Crystal  Symmetry  Functional  Remark  Result
Ba<sub>2</sub>La<sub>2</sub>Cu<sub>2</sub>S<sub>4</sub>TeSe  Amm2  DFT-HSE06  doubtful: the cell and its end members may not have kept one structure  mixing enthalpy with respect to Cmcm BaLaCuS<sub>2</sub>Se and Cmcm BaLaCuS<sub>2</sub>Te 5.220 meV/atom
Be2HgZnSe4  P3m1  DFT-r2SCAN  -  minimum optical phonon frequency ω<sub>min</sub> at the Γ point (imaginary modes negative) 23.82 cm⁻¹